DFT results

Within HSE06, Sr2VMoO6 (Cmme) is found to have a magnitude of the largest Mo magnetic moment within atomic spheres of 0.90 μB and a magnitude of the largest V magnetic moment within atomic spheres of 0.87 μB.
Ca1 Sc1 Sn2 (Amm2) was studied in r2SCAN, where its Fermi-level DOS including spin-orbit effects equals 0.68 per eV per atom.
Within r2SCAN, YAg2Zn3 (P6/mmm) is found to have a compression modulus of 95 GPa.
Within r²SCAN+rVV10, Cl6 H1 In1 Rb2 (Cm) is found to have an avg. Bader charge (Rb) of 0.88 e, an avg. Bader charge (In) of 1.70 e, an avg. Bader charge (H) of 0.37 e and an avg. Bader charge (Cl) of -0.64 e.
Br6 Gd1 In2 Na1 (C2) was studied in r²SCAN+rVV10 shifted to the HSE06 gap, where its RI at 589 nm (32° from the c axis) equals 1.94, its refractive index at 589 nm in a direction 49° from the a axis equals 1.98 and its refractive index along the b axis at 589 nm equals 2.00.
Cs3At2Br (P-3m1) was studied in r²SCAN+rVV10 shifted to the HSE06 gap, where its energy at which direct absorption first reaches 1 per micrometre equals 4.27 eV, its calculated energy difference ΔE (absorption onset minus band gap) equals 0.04 eV, its energy at which direct absorption first reaches 10 per micrometre equals 5.06 eV, its direct absorption coefficient at 589 nm equals 0.00 per μm and its ideal solar cell efficiency η (thickness L = 0.5 μm, direct absorption) equals 0.0 %.
Within r2SCAN, Ba1 Te2 (C2/m) is found to have an E_g (r2SCAN, no SOC) of 0.27 eV.
Co7 Mg4 Sb6 (Im-3m) was studied in r2SCAN, where its formation energy per atom equals -0.05 eV atom⁻¹.
Ag1 Ba1 Cu5 P2 (P4/mmm) was studied in r2SCAN, where its unscreened Drude plasma energy equals 4.29 eV, its minimum unscreened plasma energy over polarizations equals 3.71 eV, its ħω of the lowest plasmon equals 12.25 eV, its total solar absorptance of an opaque surface equals 52 %, its T_lum (film thickness 10 nm) equals 35 % and its spectral extent of optical hyperbolicity equals 0.00 eV.
Within r2SCAN, Ge1 Mg2 Rh5 Si2 (P4/mbm) is found to have a shortest Rh–Si distance of 2.34 Å, a shortest Rh–Ge distance of 2.62 Å and a shortest Mg–Si distance of 2.66 Å.
AmCm3V4O16 (C222) was studied in r2SCAN, where its calculated band-gap energy (incl. SOC) equals 0.54 eV.
Cs2 Mg1 Se8 Sn3 (P212121) was studied in r²SCAN+rVV10, where its number of electrons in occupied 5p states per Cs atom equals 6.0, its barycentre of the filled part of the Cs 5p band referenced to the valence band edge E_v equals -7.65 eV, its number of electrons in occupied 5s states per Sn atom equals 1.3, its barycentre of the filled part of the Sn 5s band referenced to the valence band edge E_v equals -7.49 eV, its number of electrons in occupied 5p states per Sn atom equals 2.1 and its number of electrons in occupied 4p states per Se atom equals 4.7.
Within r2SCAN, As2 Ca1 Fe2 (I4/mmm) is found to have an elastic modulus c11 of 124 GPa, an elastic modulus c12 of 41.1 GPa, an elastic modulus c13 of 39.7 GPa, an elastic modulus c33 of 79.8 GPa, an elastic modulus c44 of 11.4 GPa and an elastic modulus c66 of 45.5 GPa.
CHN5O3 (Cc) was studied in r²SCAN+rVV10, where its mean atoms-in-molecules (AIM) basin volume for C equals 5.7 Å^3, its mean atoms-in-molecules (AIM) basin volume for H equals 1.5 Å^3, its mean atoms-in-molecules (AIM) basin volume for N equals 10.4 Å^3 and its mean atoms-in-molecules (AIM) basin volume for O equals 15.3 Å^3.
Within HSE06, beta-Ca3N2 is found to have a calculated smallest valence-to-conduction band separation at the same k-point of 1.83 eV and a calculated band-gap energy (incl. SOC) of 1.72 eV. Measurements on Ca3N2 (α, anti-bixbyite, Ia-3) find a band gap of 1.55 eV.
Within r2SCAN, Mg1 Pt4 Y1 (F-43m) is found to have a formation energy per atom of -0.97 eV atom⁻¹.
Cr1 I1 O6 Pb1 (P312) was studied in r2SCAN, where its conduction-band effective mass equals 1.40 m_e.
Within r2SCAN, La3 Pt2 Sn4 (C2/m) is found to have a real part of the dielectric function at 633 nm of 3.1 and an Im(ε) at 633 nm of 19.
Within r2SCAN, Ba3AuAl4 (Pmmn) is found to have a number of electrons in occupied 5p states per Ba atom of 6.0, a Ba 5p-band center vs. E_F (occupied states) of -14.07 eV, a number of electrons in occupied 5d states per Au atom of 9.7, an Au 5d-band center vs. E_F (occupied states) of -5.06 eV, a number of electrons in occupied 3p states per Al atom of 2.7 and an Al 3p-band center vs. E_F (occupied states) of -1.93 eV.
Within r2SCAN, O4 Pd1 Sr2 (I4/mmm) is found to have an imaginary part of the interband dielectric function at 3 eV of 2.3 and an imaginary part of the interband dielectric function at 5 eV of 5.1.
Within r2SCAN, Ba3 In2 Mg7 (P2/m) is found to have an imaginary part of the interband dielectric function at 3 eV of 8.4 and an imaginary part of the interband dielectric function at 5 eV of 2.5.
Within r2SCAN, SrMn2P2 (I4/mmm) is found to have a mean Mn spin magnetic moment including the spin polarization it induces of 4.21 μB.
ordered LaIn0.75Ga0.25 (P4/mmm) was studied in r2SCAN, where its intraband plasma frequency equals 3.06 eV, its Fermi velocity v_F (rms) equals 5.22 ×10⁵ m/s, its resistivity–mean free path product (ρλ) equals 34.7 ×10⁻¹⁶ Ω m², its ħω_p,min equals 2.69 eV, its highest plasma frequency ω_p in any direction equals 3.23 eV and its ρ_0λ along the best axis equals 29.8 ×10⁻¹⁶ Ω m².
Zr5Co2Ni (I4/mcm) was studied in r2SCAN, where its mean atoms-in-molecules (AIM) basin volume for Zr equals 16.5 Å^3, its mean atoms-in-molecules (AIM) basin volume for Co equals 19.0 Å^3 and its mean atoms-in-molecules (AIM) basin volume for Ni equals 23.4 Å^3.
C30H20Cd3N14S12 (P-1) was studied in r²SCAN+rVV10, where its K/μ equals 2.16, its longitudinal acoustic velocity equals 3.31 km s⁻¹, its speed of sound (transverse waves) equals 1.77 km s⁻¹, its mean sound velocity v_m equals 1.98 km s⁻¹, its Debye temperature equals 247 K and its minimum lattice thermal conductivity equals 0.67 W/(m K).
Ni2 Sb1 Zr1 (P63/mmc) was studied in r2SCAN, where its DOS(E_F) equals 0.71 per eV per atom.
Within r2SCAN, Co1 Te6 Ti3 (R-3) is found to have a calculated bandgap energy of 0.00 eV.
Within r²SCAN+rVV10, LiAgPbCl6 (P-31c) is found to have an energy above the convex hull of 38 meV atom⁻¹, a cohesive energy E_c of 2.89 eV atom⁻¹, a mass density of 4.18 g/cm³ and a formation energy per atom including spin-orbit coupling of -1.112 eV atom⁻¹.
Bi1 Ga1 Pd2 Zr2 (I-42d) was studied in HSE06, where its calculated bandgap energy equals 0.65 eV.
Within r2SCAN, Au1 Ga2 Ni2 (P4/mbm) is found to have a mean atoms-in-molecules (AIM) basin volume for Ni of 12.1 Å^3, a mean atoms-in-molecules (AIM) basin volume for Au of 18.8 Å^3 and a mean atoms-in-molecules (AIM) basin volume for Ga of 11.9 Å^3.
Within r2SCAN, As1 Cu1 La1 (P63/mmc) is found to have a maximum ρλ over the transport axes of 22.5 ×10⁻¹⁶ Ω m².
Within r²SCAN+U, Ca5 Fe5 Mn3 O24 Sr3 (P1) is found to have an elastic modulus c11 of 281 GPa, an elastic modulus c12 of 104 GPa, an elastic modulus c13 of 128 GPa, an elastic modulus c22 of 266 GPa, an elastic modulus c23 of 132 GPa and an elastic modulus c33 of 256 GPa.